| crystal | space group | case | theory | remark | result |
|---|---|---|---|---|---|
| ring opening of adsorbed cyclo[CCCHCHCHCH] to CCHCHCHCHC* on Rh(111) | - | - | harmonic transition-state theory on optB88-vdW//rev-vdW-DF2 | the same calculation in rev-vdW-DF2 missed its lab check on barriers; the barrier may be too low, as DFT didn't follow the whole path | log10 of the forward rate constant in s⁻¹ at 200 °C 4.8; log10 of the forward rate constant in s⁻¹ at 300 °C 6.3; log10 of the forward rate constant in s⁻¹ at 400 °C 7.3; common logarithm of the rate constant of the back reaction in s⁻¹ at 300 °C 3.9 |
| dimer-reconstructed Si(100)-(2×1) surface with each dimer atom capped by one H | - | etch step (*Ge)2(*GeH)SiF + HF(g) + H2O(g) → (*Ge)2SiF2 + *GeH2 + H2O(g) (HF breaking the Si-Ge dimer bond, with H2O as the proton's relay; Ge in place of three of the site's Si neighbours), surface unit cell of 1.18 nm² | r2SCAN+rVV10 | the saddle covers only a later part of the step | ZPVE correction to the activation barrier from the adsorbed state -0.04 eV; ZPE correction to the transition-state energy (vs. separated reactants) 0.13 eV |
| beta-Si₃N₄ | - | Ti_Si, total spin moment of 1 μB in the -1 charge state and 2 μB in the -2 charge state | r²SCAN | such energies were too low in their lab check | vertical absorption energy for exciting an electron from the defect at charge -2 to the conduction band 0.98 eV; vertical emission energy for radiative capture of a hole by the defect in charge state -2 4.01 eV |
| wurtzite ZnO | - | Na_Zn-V_O, lowest-energy configuration for each charge state | r²SCAN | not checked against measurements | P_min (q = -1, EF at VBM), lowest principal value of the elastic dipole tensor Pij (P > 0 for expansion) -5.9 eV; second-largest principal value of the elastic dipole tensor Pij at q = -1 with the Fermi level at the valence band edge (positive sign for expansion) -5.8 eV; largest principal value of the elastic dipole tensor in charge state -1 with the Fermi level at the VBM (positive for lattice expansion) -2.2 eV |
| InGaZnO₄ | P2/m, no. 10 | F_O-Li_Zn, Ga and Zn ordered in rows, charge +2, spin 1, on the O site with 3 In and 1 Zn at a mean 2.12 Å, about C1 symmetry, nucleus: F with 1 Li at 2.04 Å and 3 In at 2.29 to 2.33 Å, part of the defect, 2.79 Å from the atom with the most spin | HSE | in a test radical the isotropic part was over 25% off the all-electron value | ¹⁹F isotropic hfc constant -0.04 MHz; axial component b of the fluorine-19 hyperfine interaction (A∥ = a_iso + 2b) -5.55 MHz |
| Ge | Fd3̄m, no. 227 | twinned slab bounded by two (111) twin boundaries three interplanar spacings apart, for the two interfaces together | LDA on r2SCAN geometries | not checked against measurements | fault energy per unit area 64.2 mJ/m² |
| fcc Rh(111) / Rh2Si-terminated MnP-type RhSi(101) junction | - | from bottom to top, 12:3 cell coincidence, strain no more than 2.4%, close-packed rows aligned | r2SCAN + Landauer transport | this method missed its lab check on sharp joins of pure metals; an idealized interface; may not be converged; sensitive to the cell, as the crystal has few channels; it has moments that may be an artifact | RA product 5.54 fΩ m²; mean reflection coefficient for electrons arriving from the bottom Rh layer 94.5 %; average electron reflection probability on incidence from the upper RhSi 37.6 %; area-normalized Landauer conductance 0.1192 ×10¹⁵ S/m² |
| 3C-SiC | F4̄3m, no. 216 | N_C-V_C, 3C polytype, charge 0, spin 1/2, about Cs symmetry, nucleus: Si with 4 C at 1.88 to 1.89 Å, 3.05 Å from the atom with the most spin, mean of 2 alike | r2SCAN on HSE06 geometries | - | spin density integrated over the atom's Voronoi cell 0.008 electrons |